Calculated properties

## Sc₁₀Ge₃As₃ (space group P-62m)
r2SCAN meta-GGA results
free-carrier plasma energy without interband screening: 2.04 eV
lowest bulk plasmon energy: 16.35 eV
solar absorptance of an opaque sample: 53 %
VLT (10 nm film): 31 %
energy width ΔE of the hyperbolic window: 0.00 eV
interband ε2 averaged over 800–2500 nm: 21